- KFe2BiAs (I4mm), +2.25% biaxial strain in the (100) plane: DFT (r2SCAN) net magnetization 0.86 Bohr magnetons per atom
- Bi1 C2 V1 (R3m): PET-OMat-S+D3(BJ) (machine-learned potential) (remark: doubtful: the cell is unstable against strain in DFT) elastic stiffness constant C44 38.97 GPa, ν_VRH 0.298